Computed values

r2SCAN+SOC run on (100) BaPt₄Si₄ surface (I4/m), 12.7 Å thick (remark: doubtful) finished: electronic DOS in a window of about ±0.2 eV centered on the Fermi energy = 0.328 states/eV per atom
PET-MAD-S 1.6 (machine-learned potential) run on Zr3GeS2Se6 (P1) (remark: doubtful: it includes the strain energy of another functional's geometry) finished: alloy formation enthalpy from the P-1 parent compounds Zr₂SSe₃ and Ge₂SSe₃ = 49.13 meV atom⁻¹